MoTa [P4/nmm, no. 129], neutral Mo on the Ta site (next to 5 Mo and 9 Ta), 32-atom cell, Ta-rich by PBEsol => formation enthalpy 0.3 eV
Mg5Si3 [Fmmm, no. 69] by r2SCAN => unit cell dimension a 9.527 Å, lattice constant b 9.547 Å, cell length c 13.59 Å